First-principles data

formula & symmetry & system & theory & remark & result \\
\hline
GdLa2O3 & P-3m1 & (10-10) surface, 12.2 Å film & HSEsol & - & density of states within about 0.2 eV of the Fermi level 0.329 states/eV per atom; spin polarisation near the Fermi level -4.09 % \\
TaVWSi6 & Fmm2 & (110) surface, 7.9 Å film & rMS-RPBEl & - & density of states within about 0.2 eV of the Fermi level 0.463 states/eV per atom \\
LaIr2B2C & I4/mmm & - & vdW-DF-cx & - & density of states within about 0.2 eV of the Fermi level 0.404 states/eV per atom \\
AgLa2Sr & P4mm, no. 99 & - & v2-sregTM & - & density of states within about 0.2 eV of the Fermi level 1.318 states/eV per atom \\
AgPdSr2 & P4/mmm, no. 123 & - & GGA-PBEsol & - & density of states within about 0.2 eV of the Fermi level 0.501 states/eV per atom; mean Fermi velocity 5.843 10⁵ m/s; shear modulus (Hill average) 18.86 GPa; Young's modulus (Hill average) 48.97 GPa; elastic constant C11 67.05 GPa; elastic constant C12 27.79 GPa \\
C4Mo2TiZr & C2/m, no. 12 & - & BEEF-vdW & - & density of states within about 0.2 eV of the Fermi level 0.339 states/eV per atom \\
Pt2Sn5 & R-3m & (10-11) surface, 11.7 Å film & optB86b-vdW & - & density of states within about 0.2 eV of the Fermi level 0.462 states/eV per atom \\
CaGe3V & P6_3/mmc, no. 194 & (10-10) face, t_film = 21.3 Å & r²SCAN & - & density of states within about 0.2 eV of the Fermi level 0.314 states/eV per atom \\
AgPdZn2 & Fm-3m, no. 225 & (110) face, t_film = 6.5 Å & TM & - & density of states within about 0.2 eV of the Fermi level 0.396 states/eV per atom \\
Ta3Nb4Rh & P4/mmm & (110) surface, 4.6 Å film & HISS & doubtful & density of states within about 0.2 eV of the Fermi level 0.976 states/eV per atom \\
AlRu5Ti4 & P4/mmm, no. 123 & - & r2SCAN+SOC & - & density of states within about 0.2 eV of the Fermi level 0.245 states/eV per atom \\
manganese tetraboride (MnB4) & - & (010) film, about 11 Å thick, with carbon in place of the outermost boron & HISS & doubtful & density of states within about 0.2 eV of the Fermi level 0.095 states/eV per atom \\
Cu4Pd5W & P4/mmm, no. 123 & (110) face, t_film = 7.9 Å & WC & - & density of states within about 0.2 eV of the Fermi level 0.731 states/eV per atom \\
HfSnZr & P-62m, no. 189 & (10-10) face, t_film = 13.3 Å & GGA-PBEsol & - & density of states within about 0.2 eV of the Fermi level 0.895 states/eV per atom \\
HfN2Sc & R-3m, no. 166 & (11-20) face, t_film = 7.9 Å & HSE12s & - & density of states within about 0.2 eV of the Fermi level 0.421 states/eV per atom \\
HfS4Sb & C2/m, no. 12 & - & r2SCAN+rVV10 & - & density of states within about 0.2 eV of the Fermi level 0.290 states/eV per atom \\
SnTa2 & I4/mmm, no. 139 & (101) face, t_film = 9.8 Å & GGA-PBEsol & - & density of states within about 0.2 eV of the Fermi level 0.930 states/eV per atom \\
Al4MgY & P-3m1, no. 164 & (10-10) face, t_film = 14.3 Å & GGA-PBEsol & - & density of states within about 0.2 eV of the Fermi level 0.549 states/eV per atom \\
Mo2Sb3 & C2/m, no. 12 & (100) face, t_film = 5.9 Å & HSE06 & - & density of states within about 0.2 eV of the Fermi level 0.287 states/eV per atom \\
BaZnBiSb & I4/mmm & - & r²SCAN & - & density of states within about 0.2 eV of the Fermi level 0.181 states/eV per atom; shear modulus (Hill average) 22.11 GPa; Young's modulus (Hill average) 55.74 GPa; elastic constant C11 76.02 GPa; elastic constant C12 31.65 GPa; elastic constant C13 23.27 GPa \\
GaSc2Sn3 & I4_1/amd, no. 141 & (101) face, t_film = 8.2 Å & r²SCAN & - & density of states within about 0.2 eV of the Fermi level 0.581 states/eV per atom \\
PdSr2 & - & (001) film, about 10 Å thick, with calcium in place of the outermost strontium & r²SCAN & - & density of states within about 0.2 eV of the Fermi level 0.703 states/eV per atom \\
Ag8Pd & I4/mmm, no. 139 & - & LDA & - & density of states within about 0.2 eV of the Fermi level 0.254 states/eV per atom \\
Co3Si & Cmcm & (001) surface, 10.9 Å film & r²SCAN & - & density of states within about 0.2 eV of the Fermi level 0.516 states/eV per atom; largest spin moment on one atom 2.007 μB \\